Simulation summary

We ran r²SCAN+rVV10 on rescaled r²SCAN geometries on a bromine interstitial (Br_i) in titanium aluminide in P4/mmm, No. 123 (ground-state configuration, 2 Al and 4 Ti around Br, matrix Al forced out of lattice positions, Br supplied by HBr with loss of H2) (remark: not checked against measurements; run without spin, though r2SCAN would give the crystal moments) and found that its dissolution energy neglecting zero-point vibrations is 4.30 eV and its solution energy E_sol with r²SCAN ZPE is 4.31 eV.

When a rhodium interstitial (Rh_i) in hafnium nitride in Fm-3m, No. 225 is calculated with optB86b-vdW on r²SCAN geometries (remark: not checked against measurements; it pushes an atom of N off its site), the E_sol(Rh) vs. bulk Rh is 8.29 eV.

We ran PBEsol on r²SCAN geometries on tungsten-site zirconium (ZrW) in ditungsten nitride in I41/amd, No. 141 (remark: not checked against measurements; the host's order may not be its lowest) and found that its heat of solution of zirconium (references: bulk Zr and bulk W) is -2.21 eV.

When Be on N's site in TaN in P-6m2 is calculated with r²SCAN (remark: not checked against measurements; may not be converged with the cell's size), the defect formation energy of dissolved Be, chemical potentials set by bulk Be and N2 is 6.62 eV.

We ran r²SCAN on an extra Ti atom in hydrogenated amorphous silicon carbonitride (SiCN:H) with 21% H (charge +3, Fermi level at mid-gap, mean over cells' lowest sites) (remark: not checked against measurements; the glass is a bond-switching model; the guest binds to a flaw of the glass in some cells; the glass settled further in some cells) and found that its E_sol vs. bulk Ti is 1.50 eV and its formation energy with μ_Ti set to the energy of an isolated Ti atom is -3.15 eV.

We ran PBEsol on r²SCAN geometries on an interstitial Sb atom in phosphosilicate glass with P/Si ratio 1/8 (q = +2, EF = Eg/2 above the VBM, average of the lowest-energy sites of all cells) (remark: not checked against measurements; the glass is a bond-switching model) and found that its E_sol vs. bulk Sb is 3.90 eV and its formation energy with μ_Sb set to the energy of an isolated Sb atom is 0.80 eV.

We ran r²SCAN+rVV10 on r²SCAN geometries on an extra Ir atom in amorphous TiO2 (charge +3, Fermi level at mid-gap, mean over cells' lowest sites) (remark: not checked against measurements; a learned potential made the glass) and found that its E_sol vs. bulk Ir is 0.01 eV and its formation energy with μ_Ir set to the energy of an isolated Ir atom is -7.56 eV.

When molybdenum-site lanthanum (LaMo) in molybdenum phosphide in P-6m2, No. 187 (chemical potentials bounded by the elemental phases or spontaneous vacancy formation, competing compounds not considered) is calculated with RPBE on r²SCAN geometries (remark: not checked against measurements), the heat of solution of bulk lanthanum at the Mo-rich limit is 2.59 eV and the heat of solution of bulk lanthanum at the P-rich limit is 1.34 eV.

When an iodine interstitial (I_i) in TiAlN2 in I41/amd, No. 141 (preferred site, I chemical potential from I2(g)) is calculated with RPBE on rescaled r²SCAN geometries (remark: not checked against measurements; the small cell strains the interstitial, raising its energy), the dissolution energy neglecting zero-point vibrations is 13.54 eV and the solution energy E_sol with r²SCAN ZPE is 13.58 eV.

We ran PBEsol on rescaled r²SCAN geometries on a boron interstitial (B_i) in cobalt monosilicide in P213, No. 198 (lowest-energy site, B coordinated by 3 Si and 4 Co, B from B2H6 with H2 as by-product) (remark: not checked against measurements) and found that its dissolution energy neglecting zero-point vibrations is 2.85 eV and its solution energy E_sol with r²SCAN ZPE is 2.54 eV.

When aluminum-site osmium (Os_Al) in vanadium aluminum carbide in P63/mmc, No. 194 is calculated with RPBE on r²SCAN geometries (remark: not checked against measurements), the heat of solution of osmium (references: bulk Os and bulk Al) is 0.74 eV.

When interstitial Zr in amorphous Hf41Si11N48 (relaxed from the largest voids, site-averaged) is calculated with r²SCAN (remark: not checked against measurements; a learned potential made the glass), the E_sol vs. bulk Zr is 0.05 eV.

When an extra Sb atom in amorphous La2O3 (charge +3, Fermi level at mid-gap, mean over cells' lowest sites) is calculated with HSE06 on r²SCAN geometries (remark: not checked against measurements; a learned potential made the glass; the glass settled further in some cells; this method may prefer other sites), the formation energy with μ_Sb set to the energy of an isolated Sb atom is -3.49 eV.

When palladium-site platinum (PtPd) in palladium silicide in P-62m, No. 189 (lowest-energy inequivalent site) is calculated with optB86b-vdW on r²SCAN geometries (remark: not checked against measurements), the heat of solution of platinum (references: bulk Pt and bulk Pd) is -0.08 eV.

When interstitial B in TaSi2 in P6222 (most stable site, B next to 4 Si and 4 Ta, B taken from α-rhombohedral B) is calculated with r²SCAN+rVV10 on rescaled r²SCAN geometries (remark: not checked against measurements), the dissolution energy neglecting zero-point vibrations is 1.59 eV.

We ran r²SCAN on an antimony interstitial (Sb_i) in dinickel silicide in Pnma, No. 62 (remark: not checked against measurements; it pushes an atom of Si off its site) and found that its E_sol(Sb) vs. bulk Sb is 5.65 eV.